First-principles data

When gaseous In(EtCp)Me2 (name: (ethylcyclopentadienyl)dimethylindium) is calculated with ωB97M-V//ωB97X-D3(BJ), the In 5p share of the extra electron's orbital in the rearranged anion is 46 %, the In 5s share of the extra electron's orbital in the rearranged anion is 21 %, the C 2p share of the extra electron's orbital in the rearranged anion is 19 %, the H 1s share of the extra electron's orbital in the rearranged anion is 5 %, the share of the extra electron's orbital in the rearranged anion that lies outside the free atoms' occupied shells is 6 % and the root-mean-square radius of the extra electron's orbital in the rearranged anion is 2.4 Å.